We ran PET-OMAD-S (machine-learned potential) on In5N2PAs2 [R3m] and found that its bulk modulus K is 72 GPa.

When the (001) surface of Rh4Co [C2/m] (5.6 Å film) is calculated with LDA (remark: doubtful: it includes the strain energy of another functional's geometry), the surface formation energy is 3.1 J m-2.

When MoAl12 [Im-3] is calculated with r2SCAN+SOC (remark: doubtful), the density of states N(E) averaged over approximately EF ± 0.4 eV is 0.299 states/eV per atom.

We ran GGA-PBEsol on LaY2AlO6 [R3] and found that its θD^el is 490.3 K.